Computed values

When La2Cu2Sn [Cmmm] is calculated with PET-OMat-S (machine-learned potential), the Hill-averaged shear modulus GH is 20.42 GPa, the modulus of elasticity (Hill average) is 54.86 GPa, the Hill-averaged Poisson ratio is 0.343, the longitudinal wave speed cL in a polycrystal is 3.454 km/s, the vt (polycrystal) is 1.687 km/s and the elastic-constant Debye temperature TD is 194.9 K.

We ran SG4 on ZrRhNiCu [Pmmm] (+1.5% uniaxial strain along [001]) and found that its near-Fermi-level density of states (DOS, window half-width ≈ 0.2 eV) is 0.269 states/eV per atom, its average band velocity magnitude at EF is 3.186 10⁵ m/s, its strain energy is 1.568 meV/atom and its σ_uniaxial (tensile > 0) is 2.677 GPa.

We ran MS0 on SnGeSSe [R3m] (+3% biaxial strain in the (0001) plane) and found that its strain energy is 11.30 meV/atom and its ⟨σ∥⟩ (tension positive) is 2.358 GPa.

When VN (vanadium mononitride) [P-62m] is calculated with HSE, the lowest optical-branch frequency at the BZ center (negative for an imaginary mode) is 252.4 cm-1.